First-principles data

Q: What does r²SCAN give for a neutral Ga-on-Zn antisite defect (Ga_Zn) (site 1 of 2) in Zn₃GaO₄ (space group I4̄2m, #121) (32-atom host supercell)?
A: The average outward relaxation of the first-neighbor shell around the defect is 0.249 angstrom and the max. displacement of host atoms is 0.955 angstrom.

Task: estimate the rev-vdW-DF2 result for a nanosheet of Nb₂MoSe₆ (space group C2/m, #12) (2 monolayers).
Answer: calculated E_gap 0.00 eV

Task: estimate the v2-sregTM result for SrLaIr (space group P2₁/m, #11).
Answer: electronic density of states near the Fermi level (within about 0.4 eV) 0.572 states/eV per atom

Experimentally, undoped Cu2ZnSiS4 (orthorhombic, wurtzite-derived, Pmn21) has a band gap of 3.04 eV.
Task: estimate the HSE result for a Fe atom occupying a Cu lattice site (Fe_Cu) in CZSiS (space group Pmn2₁, #31) (1 out of 8).
Answer: calculated largest gap near E_F 1.720 eV, calculated gap between the highest occupied and lowest unoccupied levels 1.720 eV, total spin moment per cell 3 μB and highest spin moment of any atom 2.692 μB

Task: estimate the LDA result for ZnHg₂S₃ (space group P1, #1).
Answer: calculated E_gap 0.73 eV

Task: estimate the TASK result for NaCaCoH₆ (space group F4̄3m, #216).
Answer: electron effective mass 0.72 mₑ

Q: What does GGA-PBEsol give for TaPt₄Zn₃ (space group P4/mmm, #123)?
A: The electronic density of states near the Fermi level (within about 0.4 eV) is 0.333 states/eV per atom.

Q: What does r²SCAN give for the (11-20) surface of HfTiNi2Si2 (space group R3m) (4.0 Å film)?
A: The VBM depth below vacuum is 3.96 eV.

Experimentally, undoped HgO (Pnma) has a band gap of 2.21 eV (300 K).
Q: What does r²SCAN+D3(BJ) give for an As atom occupying an O lattice site (As_O) in mercury oxide (space group P3₂21, #154) (1 out of 12)?
A: The calculated largest gap near E_F is 0.444 eV and the calculated gap between the highest occupied and lowest unoccupied levels is 0.444 eV.

Task: estimate the GGA-PBEsol result for a Pb atom occupying a Zn lattice site (Pb_Zn) (6-fold site) in Zn₂Mo₃O₈ (space group P6₃mc, #186) (1 out of 4) (remark: doubtful: this method may have relaxed the cell to another structure than the given one).
Answer: ΔE_sub 0.54 eV

Task: estimate the MS0 result for TaMo (space group C2/m, #12).
Answer: electronic density of states near the Fermi level (within about 0.2 eV) 0.632 states/eV per atom

Q: What does MS0 give for the (112̄0) surface of Au₃Ag (space group P6̄m2, #187) (8.6-Å-thick slab)?
A: The electron work function is 4.78 eV.

Task: estimate the mBEEF result for BaMnIrAs₂ (space group I4̄m2, #119) (remark: not the ground state).
Answer: electronic density of states near the Fermi level (within about 0.4 eV) 0.589 states/eV per atom, spin polarization near the Fermi level 30.07 % and highest spin moment of any atom 3.634 μB

Q: What does HSE give for a La atom occupying a Sc lattice site (La_Sc) (site 3 of 4) in Y₂Sc₄O₉ (space group Cm, #8) (1 out of 8)?
A: The lattice constant a is 13.61 angstrom, the cell parameter along the b axis is 3.415 angstrom, the c is 8.379 angstrom, the average distance from the dopant site to its 6 nearest neighbors is 2.401 angstrom and the atomic volume change ΔΩ/Ω_0 is 6.177 %.

Q: What does r²SCAN give for ScInGaCrO6 (space group R3)?
A: The cell volume per atom is 10.9 Å3/atom.

Q: What does GGA-PBEsol give for Cd substituting for Al in Rh3Al (space group P4/mbm) (1 in 8)?
A: The ΔE_sub is 2.85 eV.

Task: estimate the PET-OMat-S (machine-learned potential) result for an In atom occupying a Pb lattice site (In_Pb) in Ca₅Pb₃ (space group P6₃/mcm, #193) (1 out of 12).
Answer: ΔE_sub 0.40 eV

Task: estimate the optB88-vdW result for a nanosheet of tin(IV) oxide (space group P3̄m1, #164) (3 monolayers).
Answer: directional harmonic mean hole mass ⟨1/m_h*⟩⁻¹ 4.687 mₑ

Task: estimate the AM05 result for a Si atom occupying a C lattice site (Si_C) (site 5 of 6) in HfTaNbC₃ (space group P3m1, #156) (1 out of 24).
Answer: electronic density of states near the Fermi level (within about 0.4 eV) 0.350 states/eV per atom

Task: estimate the PBEsol+DMFT result for B substituting for N (next to 4 Cr, 1 Ti and 1 Zr) in CrTiZrN3 (space group I4mm) (1 in 15).
Answer: largest local d moment surviving at long times in the paramagnet 2.578 μB and maximum instantaneous local moment of a d shell 2.886 μB

Task: estimate the GGA-PBEsol result for the (010) surface of Au₃In₅Sb (space group Imm2, #44) (13.9-Å-thick slab).
Answer: surface energy per unit area 0.68 J/m²

Task: estimate the r²SCAN result for a Ga atom occupying a Sn lattice site (Ga_Sn) in ordered Sr₀.₅Ca₀.₅Pd₂Sn (space group P6̄m2, #187) (1 out of 8).
Answer: lattice constant a 4.566 angstrom, c 9.796 angstrom, average distance from the dopant site to its 6 nearest neighbors 2.635 angstrom and atomic volume change ΔΩ/Ω_0 -1.145 %

Task: estimate the GGA-PBEsol result for the (100) surface of Fe₂Zr₂CSi₂ (space group C2/m, #12) (4.0-Å-thick slab).
Answer: surface energy per unit area 3.09 J/m²

Q: What does r²SCAN give for a Ni atom occupying a Cu lattice site (Ni_Cu) (site 1 of 4) in PdAu₂Cu₄Sn₅ (space group P3m1, #156) (1 out of 12) (remark: doubtful)?
A: The ΔE_sub is -0.51 eV.